Simulation summary

Si₃N₄ on polar Al₀.₂₅Ga₀.₇₅N surfaces, model's only N atom bonded to four Si in the amorphous Si3N4 in a stack / PBEsol on HSE06 geometries (remark: atoms' shifts narrowly missed their lab check; one small model of the interface; includes this model's interface dipole) / initial-state N 1s binding-energy shift (relative to the mean line inside the Al0.25Ga0.75N) -0.42 eV
gas-phase dissociative ionization e⁻ + Ir(CO)(CNMe) → Ir(CO)⁺ + CNMe + 2 e⁻, CNMe: methyl isocyanide / r²SCAN-D4//ωB97X-D3(BJ) (remark: not checked against measurements) / thermochemical threshold energy at 0 K 11.24 eV
CuAu-type In₀.₅Ga₀.₅As, indium vacancy, net spin moment: 1 μB for charge 0, 2 μB for charge -1 / DD-r²SCAN / mass-weighted displacement ΔQ between the charge states (0/-1) 4.88 amu^½ Å / largest displacement of an atom between the charge states (0/-1) 0.41 Å
Na + Sr system (two neutral atoms in free space), lowest state identified, negative values mean the strontium end is negative / scalar-relativistic r²SCAN / dipole moment (3 Å apart) -0.28 D / dipole moment (3.25 Å apart) -0.38 D / dipole moment (3.5 Å apart) -0.45 D
amorphous In-Ga-Zn oxide (In:Ga:Zn = 1:3:6), In atom (neighbours O at 2.07, 2.14, 2.14, 2.18 and 2.22 Å; nearest metal Zn at 3.04 Å), defect-free, quenched sample 3 / r²SCAN ΔSCF (remark: not checked against measurements; a learned potential made the glass) / core-level In 3d binding-energy shift (relative to its element's mean in the defect-free film) 0.16 eV
B + V system (two neutral atoms in free space), lowest state identified, negative values mean the vanadium end is negative / scalar-relativistic r²SCAN / dipole moment (0.1 Å apart) 1.85 D / dipole moment (0.125 Å apart) 3.20 D / dipole moment (0.15 Å apart) 3.15 D / dipole moment (0.2 Å apart) 2.90 D / dipole moment (0.25 Å apart) 2.61 D / dipole moment (0.3 Å apart) 2.34 D
c-[CCHCHCHCH] adsorbed on Al₃Ti(110) with Al termination / rev-vdW-DF2 (remark: this method missed its lab check) / formation energy (against CH4(g) and H2(g)) 5.83 eV
diamond cubic Si [Fd3̄m], tin–vacancy pair, net spin moment: 1 μB for charge -1, 0 μB for charge -2 / HSE (remark: it has rearranged away from the named sites; such values missed their lab check) / emission width at 0 K (electron capture at charge -1) 0.09 eV / emission width at 0 K (hole capture at charge -2) 0.08 eV
hydrogen-passivated germanium (110) surface outside the reaction site, reaction PH3(g) → PH2* + H* (dissociative adsorption) at two bonded surface atoms (bare Ge and bare Ge), 1.36 nm² surface cell / HSE06-D3(BJ)//r²SCAN+rVV10 with a CCSD(T) cluster correction (remark: not checked against measurements) / adsorption energy before reaction (negative if bound) -0.90 eV / reaction energy (from the separated reactants to the product) -1.74 eV
Sc-substituted wurtzite GaN (25% cation-site substitution), zero pressure, one Ga₃₆Sc₁₂N₄₈ SQS / HSE (remark: not checked against measurements) / static permittivity perpendicular to c (at fixed strain) 10.05 / static permittivity along c (at fixed strain) 12.13
bare Cu(111), reaction HfCl4 → HfCl3* + Cl* at a full inhibitor layer of pyrrole (bound by pyrrole → C4H4N* + ½ H2; 4.0 per nm²), less one molecule per cell,, 1.48 nm² cell / rev-vdW-DF2//r²SCAN+rVV10 (remark: not checked against measurements; an unconfirmed saddle; the inhibitors move aside, over an unknown barrier) / transition-state energy (relative to the separated reactants) -0.58 eV / activation barrier (from the adsorbed state) 1.09 eV / shift of the transition-state energy by the inhibitor (inhibited less uninhibited surface, each at its best site) 0.06 eV
InP [F4̄3m], constant negative pressure, P = −2 GPa / RPBE / lattice constant a 6.099 Å; vs experiment: InP (F-43m) at ambient pressure: a = 5.868 Å (300 K)